DFT results

1T-HfS2 (P-3m1) | r²SCAN+D3(BJ) | volume 22.2 Å³ per atom
Mg2SiSe4 (Fd-3m) | r²SCAN+D3(BJ) (remark: doubtful) | hole mass (harmonic mean over directions) 0.347 m_e